DFT results

Formula, Symmetry, Theory, Remark, Magnetic moment [μB per atom]
AgAl₅S₈, #166, r²SCAN, -, 0.0
CrOCl2, Immm, r2SCAN+U, the magnetic order is undecided, 0.5